Calculated properties

[PBE0-D3(BJ)] gas-phase reaction GaCl2(dmp) → GaCl2 + dmp, dmp: 3-dimethylaminopropyl: d(Ga-C) to the leaving ligand in the reactant = 1.966 Å, d(Ga-N) to the leaving ligand in the reactant = 2.122 Å, total Wiberg-Mayer bond index to the leaving ligand = 1.23, Bader charge of the leaving ligand in the reactant = -0.24 e, vertical electronic dissociation energy (unrelaxed fragments) = 456 kJ mol⁻¹
[PBE0-D3(BJ)] gas-phase reaction GaMe2(dmp) → GaMe2 + dmp, dmp: 3-dimethylaminopropyl: d(Ga-C) to the leaving ligand in the reactant = 2.001 Å, d(Ga-N) to the leaving ligand in the reactant = 2.203 Å, total Wiberg-Mayer bond index to the leaving ligand = 1.19, Bader charge of the leaving ligand in the reactant = -0.38 e, vertical electronic dissociation energy (unrelaxed fragments) = 424 kJ mol⁻¹